First-principles data

When Hf<sub>3</sub>Au<sub>2</sub>CuAl<sub>3</sub> [P31m, trigonal] is calculated with LDA, the density of states N(E) averaged over approximately E<sub>F</sub> ± 0.4 eV is 0.490 states/eV per atom.